Computed values

At the r2SCAN level, a monoclinic Ag₂S₅Sr₂Zr(010) slab (C2/m) (3.9 Å thin film) shows a surface energy of 0.45 J/m2.

According to LAK, the point defect Bi_Ti in tetragonal Mg₂O₄Ti (1 out of 4) (remark: doubtful: it includes the strain energy of another functional's geometry) has a substitution energy of 8.62 eV.

According to r2SCAN, the neutral point defect Sᵢ in orthorhombic CuPS (Pnma) (24 atoms per supercell, pure elements as reference) has a formation energy of 1.74 eV.

According to r2SCAN, the point defect As_Ga in GaInO₃ II (1 out of 6) has a substitution energy of 3.87 eV.